## GdCu3Al2 (Cmmm)
r2SCAN results
density: 7.02 g/cm³
energy above competing phases: -9 meV/atom
cohesive energy: 4.24 eV/atom
states at Fermi level: 0.39 per eV per atom